Calculated properties

compound  system  method  remark  result
4H-silicon carbide  nearest-neighbor N_C–C_Si pair, 4H polytype, charge +1, on the Si site with 4 C at 1.88 to 1.89 Å and the C site with 4 Si at 1.88 to 1.90 Å, atom: Si with 1 N at 1.78 Å and 3 C at 1.87 to 1.89 Å, 1.8 Å from the defect  r2SCAN ΔSCF  such values missed their lab check; the frozen core may make Si's shifts 10 to 20% too large  ΔEB(Si 2p) relative to the same site in the perfect lattice 0.64 eV; Si 2p XPS chemical shift vs. the mean of all silicon sites in the defect-free crystal 0.62 eV; initial-state contribution to the Si 2p core-level shift relative to the same site in the perfect crystal 0.55 eV; core-hole screening component of the silicon 2p XPS chemical shift vs. the same crystallographic site in the defect-free crystal 0.09 eV
gas-phase electron-impact dissociative ionization Si2H3 + e⁻ → H⁺ + SiHSiH + 2e⁻  parent molecule: disilenyl radical  ωB97M-V//ωB97X-D3(BJ)  not checked against measurements  thermochemical threshold at 0 K 15.48 eV
amorphous indium-gallium oxide (1:5 In:Ga)  O atom (bonded to 2 In and 2 Ga at 1.88 to 2.40 Å), defect-free, melt-quenched sample 2  LAK on r2SCAN geometries  such values missed their lab check; a learned potential made the glass  ¹⁷O C_Q -3.94 MHz
hcp titanium  O_i center, in the lowest-energy configuration along its migration path  PBEsol  this method missed its lab check  defect relaxation volume 4.0 Å3
the aqueous cleavage of the Si-Si bond of Si(OH)3-SiH3 (a cluster model of silicon) by water  3 further explicit waters, in pure water, associative path  LC-ωPBE-D3(BJ)/SMD//B3LYP-D4  this method missed its lab check; the change with temperature is unreliable  log10 of the per-bond transition state theory rate in s⁻¹ at 80 °C in pure H2O -5.2; log10 of the per-bond transition state theory rate in s⁻¹ at 160 °C in pure H2O -3.5
unsupported (110) nanosheet comprising 6 cationic layers of t-Hf0.5Zr0.5O2 (P42/nmc)  Miller indices referred to a 3.6 × 3.6 × 5.2 Å cell, alternating Hf and Zr planes, 2 O adsorbed as peroxide per 26 Å² cell on each surface  r2SCAN+rVV10  not checked against measurements; it may have no barrier to the lower form; only metastable  mean Bader charge of the cations in cation layer 1, counted inward from the surface and averaged over the two faces 2.59 e; mean Bader charge of the cations in cation layer 2, counted inward from the surface and averaged over the two faces 2.67 e; mean Bader charge of the cations in cation layer 3, counted inward from the surface and averaged over the two faces 2.68 e
the gas-phase reaction GeCp2 → GeCp + Cp  -  CCSD(T)//PBE0-D3(BJ)  not checked against measurements  BDE_298 275.9 kJ/mol
the Σ51 (551)[1-10] symmetric tilt grain boundary in CsCl-type RuAl  -  r2SCAN  not checked against measurements; the work of separation may be too high; may not be converged; may depend on the cell's size  work of separation 3.59 J m-2
N on O's site in amorphous Ga-Zn oxide (Ga:Zn = 1:1)  at an O site originally bonded to Ga at 1.89 Å, Zn at 1.94 Å, Zn at 1.97 Å, Zn at 2.05 Å  DD-PBE0  a learned potential made the glass; not checked against measurements, and a related check on crystals missed; one site in one model  ΔE_rxn of O vacancy filling (½N2 reference, charge 0 → -1, EF = EC, negative when favored) -1.20 eV; ΔE_rxn of O vacancy filling (½N2 reference, charge +2 → -1, EF = EC, negative when favored) -4.13 eV
Pca2₁ Hf0.5Zr0.5O2 with 6.25% Y on cation sites, compensated by vacancies on 1.56% of O sites  stress-free boundary conditions, one quasirandom Hf15Zr15Y2O63 simulation cell, whole-cell polarization switching that swaps polar and spacer layers  LDA  the same calculation in r2SCAN+rVV10 missed its lab check; real films switch at far lower fields  intrinsic coercive field from max. dE/dP along the path, forward switching 9.9 MV/cm; backward-switching intrinsic Ec, from the steepest gradient of the energy–polarization path 8.2 MV/cm
an adlayer of SiH on Si-terminated NbSi2(10-12)  1.53 nm² cell  rev-vdW-DF2  -  Φ at 5.9 adsorbates per nm² 4.62 eV; average net Bader charge on each adsorbate at 5.9 nm^-2 -0.15 e; Φ at 7.8 adsorbates per nm² 4.37 eV; average net Bader charge on each adsorbate at 7.8 nm^-2 -0.12 e; Φ at 9.8 adsorbates per nm² 4.41 eV; average net Bader charge on each adsorbate at 9.8 nm^-2 -0.11 e
amorphous InGaZnO4 (cooled at 3 K/ps)  Zn atom (bonded to 5 O at 1.91 to 2.41 Å), defect-free, quenched sample 8  r2SCAN with semicore states  such values missed their lab check; a learned potential made the glass  ⁶⁷Zn NMR quadrupolar coupling parameter C_Q 28.4 MHz